Computed values

At the DFT-PBE level, TiO$_{2}$ (titanium dioxide) (space group Pnma, orthorhombic) (+3% isotropic strain within the (001) plane) shows a m$_{e}$* of 0.93 m₀. As measured, unstrained TiO2 (anatase, I41/amd) has an electron mass of 1 m_e (smallest effective mass, slightly oxygen-deficient).
At the PET-MAD-S 1.6 (machine-learned potential) level, ScGe$_{2}$SbTe$_{5}$ (space group P3m1, trigonal) (remark: doubtful: it includes the strain energy of another functional's geometry) shows a formation enthalpy of -0.44 eV per atom.
At the DFT-r2SCAN level, rock-salt ZrN (space group Fm-3m) (-3% biaxial strain in the (001) plane) shows a lowest zone-center optical phonon frequency (negative if imaginary) of 452.2 1/cm.
At the DFT-PBEsol level, Ba$_{3}$ZrSn$_{2}$O$_{9}$ (space group P4/mmm, tetragonal) (+1% strain along the [001] axis, no transverse cell relaxation) shows an E(ε) − E(0) of 1.118 meV atom⁻¹ and a uniaxial stress (tension positive) of 2.812 GPa.